Simulation summary

crystal	symmetry	case	method	remark	result
C22H32Se4	P-1	-	PBEsol+D3(BJ)	doubtful	mean electron mass 5.92 m_e
Ta3Nb2Rh	P4/mmm	+1.5% biaxial strain in the (001) plane	optB88-vdW	-	density of states within about 0.2 eV of the Fermi level 0.822 states/eV per atom
Bi2YLi3	P-3m1	-	r2SCAN-L	doubtful: it includes the strain energy of another functional's geometry	energy of formation -0.74 eV/atom
Ni5IrTaTi	Pmm2	-	r²SCAN	-	energy of formation -0.45 eV/atom
Ca3WO6	P21/c	+1.5% biaxial strain in the (100) plane	HSE06	-	calculated smallest direct gap 4.926 eV; energy relative to the unstrained cell 4.092 meV/atom; mean in-plane stress, positive in tension 3.564 GPa
PbGe3	P-4m2	+1% isotropic strain within the (110) plane	HSE06	-	density of states within about 0.2 eV of the Fermi level 0.047 states/eV per atom
Al5W	R32	+2% isotropic strain within the (10-10) plane	PET-OMAD-S (machine-learned potential)	-	energy relative to the unstrained cell 11.28 meV/atom; mean in-plane stress, positive in tension 4.699 GPa
In4MnPd5	P4/mmm	-	r²SCAN	not the ground state	energy of formation -0.56 eV/atom